First-principles data

compound, system, theory, remark, "log10 θ_eq of the intact molecule at 250 °C, neglecting reactions"
methylated amorphous SiO₂ with 2.8 Si-CH₃/nm² and 1.4 OH/nm² (model of SiOCH), "butanethiol adsorbed, 1.45 nm² cell, gas at 10 Pa", transition-state theory on optB88-vdW//r2SCAN+rVV10, not checked against measurements; one patch of a glass that a learned potential made; the slab may have a lower form, -4.4